First-principles data

With r²SCAN+rVV10, we obtain for an N atom (in C16H42N4Zr; bonded to H, 2 C and Zr) of reacted Zr(NEt2)4 (turned into C16H42N4Zr (with H2 from the slab, on O)) on (101)-oriented α-cristobalite SiO₂ with a single-silanol surface concentration of 4.9 × 10¹⁴ cm⁻² (adsorbed at an areal density of 0.61/nm²) (remark: other products may be lower) a bond length d(N-H) of 1.02 angstrom, a minimum N–C bond length of 1.49 angstrom, a maximum bond distance r_max(N–C) of 1.50 angstrom, a bond length d(N-Zr) of 2.41 angstrom and a z − z(top heavy atom of the adsorbate-free surface) of 2.0 angstrom. With r²SCAN+rVV10, we obtain for an N atom (bonded to H, N and C; donating an H bond to O) of intact adsorbed benzotriazole on amorphous HfO2 with 6.7 OH per nm² (coverage 0.84 per nm²) (remark: one small patch, and a learned potential made the glass) a bond length d(N-H) of 1.06 angstrom, a d(N–N) of 1.33 angstrom, a bond length d(N-C) of 1.36 angstrom, a d(H···O) of the donated H-bond of 1.62 angstrom and a z − z(top heavy atom of the adsorbate-free surface) of -0.2 angstrom. Calculations on an N atom (in F4H2NW; bonded to 2 H and W) of the adsorbed product of the step N-WF5* + NH3 → N-WF4(NH2)* + HF (earlier: WF6 binds at N-H and loses F as HF) on β-Si₃N₄(0001) termination carrying 6.0 NH₂ + 6.0 NH per nm² (adsorbed at an areal density of 0.67/nm²) with r²SCAN+rVV10 (remark: the product may have lower forms) yield a bond length d(N-H) of 1.01 angstrom, a bond length d(N-W) of 1.94 angstrom and a z − z(top heavy atom of the adsorbate-free surface) of 2.6 angstrom. With r²SCAN+rVV10, we obtain for a surface N atom (bonded to H and Al, and to Hf of the adsorbate; 0.1 Å above the adsorbate-free surface's top heavy atom) beside the adsorbed product of the step N-H* + N-Hf(NH2)3* → (N)2Hf(NH2)2* + NH3 (earlier: HfCl4 binds at N-H and loses Cl as HCl, then NH3 replaces the grafted group's Cl with NH2, releasing HCl (three times)) on (10-10)-oriented AlN whose outermost Al atoms each carry one NH₂ and whose outermost N atoms each carry one H (adsorbed at an areal density of 1.08/nm²) (remark: the product may have lower forms) a bond length d(N-H) of 1.01 angstrom, a bond length d(N-Al) of 1.82 angstrom and a N–Hf bond length to the adsorbate of 2.05 angstrom.